Calculations on one palladium atom on free-standing monolayer 1H-MoS2 with a vacancy of one molybdenum and three of its sulfur neighbours (cut from the upper face) with HSE06+rVV10 on r2SCAN+rVV10 geometries (remark: not checked against measurements; assumes that the spin changes freely; leaving the opening costs more) yield a barrier to pass through the sheet from where it lands (from above) of 0.68 eV and a barrier to pass through the sheet from where it lands (from below) of 0.04 eV.